DFT results

clean Ru(0001) surface, (1-ethyl-1,4-cyclohexadiene)(ethylbenzene)ruthenium adsorbed on a full inhibitor layer of trimethoxy(propyl)silane (bound by Si(nPr)(OMe)3 → SiC6H15O3* + ½ H2; 1.9 per nm²), less one molecule per cell,, 1.57 nm² cell by transition-state theory on r2SCAN+rVV10 (remark: not checked against measurements; with estimated vibrations) -> Arrhenius activation energy of molecular desorption (250 °C) 1.82 eV, log10 of the prefactor of molecular desorption in s⁻¹ (250 °C) 18.6, log10 of the rate constant of molecular desorption in s⁻¹ (150 °C) -3.1, log10 of the rate constant of molecular desorption in s⁻¹ (250 °C) 1.1, log10 of the rate constant of molecular desorption in s⁻¹ (350 °C) 3.9
Al0.83Sc0.17N (wurtzite), Lu content 2.08% of cation sites, stress-free, one quasi-random Al39Sc8LuN48 cell by LDA (remark: the same calculation in r2SCAN+rVV10 missed its lab check) -> optical permittivity perpendicular to c 4.99, optical permittivity along c 5.22
mono-Cl-terminated Si(111), one Cl per top-layer Si, etch step (*Si)2SiCl2 + HCl(g) → (*Si)SiCl3 + *SiH (HCl breaking the Si-Si back bond; once the site has reacted with 1 HCl), 1.15 nm² cell by transition-state theory on r2SCAN+rVV10 (remark: this method missed its lab check on barriers; includes the strain of a crowded layer) -> log10 of the rate of crossing the barrier in s⁻¹ (from the gas at 1 Torr, per free site, 25 °C) -39.8, log10 of the rate of crossing the barrier in s⁻¹ (from the gas at 1 Torr, per free site, 250 °C) -21.4, log10 of the rate of crossing the barrier in s⁻¹ (from the gas at 1 Torr, per free site, 600 °C) -11.5, log10 of the rate constant of crossing the barrier in s⁻¹ (from the adsorbed state, 25 °C) -33.5, log10 of the rate constant of crossing the barrier in s⁻¹ (from the adsorbed state, 250 °C) -14.3
bare (100) face of TiN, reaction HexSH → C6H13S* + H* (by S-H scission, on the surface's metal atoms; HexSH = hexanethiol), 1.16 nm² cell by rev-vdW-DF2//r2SCAN+rVV10 (remark: not checked against measurements) -> reaction energy (from the separated reactants to the adsorbed products, with the surface annealed) -1.33 eV